First-principles data

formula & space group & system & method & result \\
\hline
AlGaSSeTe & P1 & -1% (100) biaxial strain & DFT-HSE06 & calculated smallest direct gap 2.867 eV; median of the optical transition energies 6.073 eV \\
AlB$_4$N$_5$ & I$\bar{4}$m2 & -0.5% (100) biaxial strain & DFT (LDA) & calculated smallest direct gap 3.533 eV \\
Rb2TiWN4 & I-4 & -1% biaxial strain in the (001) plane & LAK & calculated smallest direct gap 2.367 eV \\
AuCl3 & P21/c & +3% shear strain between [001] and [010] & evGW@r²SCAN & calculated smallest direct gap 4.027 eV; median of the optical transition energies 9.115 eV \\
O$_6$Pb$_3$Se & R$\bar{3}$ & - & DFT (LDA) & calculated smallest direct gap 1.874 eV \\
Hf4SnS9Se & P3m1 & - & SCAN & calculated smallest direct gap 1.650 eV \\
CH$_7$Ga$_3$O & P$\bar{1}$ & - & HSE06+D3(BJ) & calculated smallest direct gap 3.746 eV \\
ilmenite-type zinc metagermanate & - & shear strain of +1.5% between the [0001] and [1$\bar{1}$00] directions & AK13 & calculated smallest direct gap 3.653 eV \\
ordered Hf$_{0.75}$Ti$_{0.25}$O$_2$ & R$\bar{3}$m & - & DFT-HSE06 & calculated smallest direct gap 3.617 eV \\
C$_6$H$_{22}$Br$_4$N$_2$Sn & P$\bar{1}$ & pressurized to 1 GPa & HSE06+D3(BJ) & calculated smallest direct gap 5.274 eV; m$_h$* (harmonic average over directions) 2.504 mₑ \\
LiIrSn2O6 & R3 & on the lattice of LiIrPb2O6 & DFT-HSE06 & calculated smallest direct gap 1.199 eV \\
C4H4TlI3N2 & P-1 & at 2 GPa & HSE06+D3(BJ) & calculated smallest direct gap 2.529 eV \\
C$_{16}$H$_8$F$_6$O$_6$S$_2$ & P$\bar{1}$ & pressurized to 1 GPa & r²SCAN+rVV10 & calculated smallest direct gap 2.037 eV \\
TlCu2BiCl6 & R-3 & - & DFT-PBEsol & calculated smallest direct gap 1.967 eV \\
KAgO2 & Pmmm & - & evGW@r²SCAN & calculated smallest direct gap 3.938 eV \\
S$_2$Sc$_2$Te & Immm & +1.5% (001) biaxial strain & optB88-vdW & calculated smallest direct gap 1.308 eV \\